With LAK on r2SCAN geometries, we obtain for an O atom (bonded to 2 Ga; to 2 Ga and 1 Zn without the defect; 3.88 Å from the defect) at interstitial H (charge +1; as a hydroxyl; nearest metals Ga at 2.3 Å, Ga at 2.6 Å, In at 2.7 Å, Ga at 2.9 Å and Ga at 3.1 Å) in low-density amorphous InGaZnO4 (4.75 g/cm³) (remark: such values missed their lab check; a learned potential made the glass; includes a lasting rearrangement of the glass) a C_Q (e²qQ/h) of ¹⁷O of -4.92 MHz.